First-principles data

Zn on Si's site near the interface of amorphous SiO2 on amorphous InGaZnO4 (5.7 Å into the amorphous SiO2 from interface 2, at a site bonded to 4 O) was studied in r2SCAN (remark: one site in one model; includes a wider rearrangement of the stack; involves a charge at which the stack's own anions bond to each other; the same calculation in HSE06 missed its lab check), where its thermodynamic charge-state transition energy (0/-2) measured from the valence band top of amorphous InGaZnO4 equals 1.07 eV.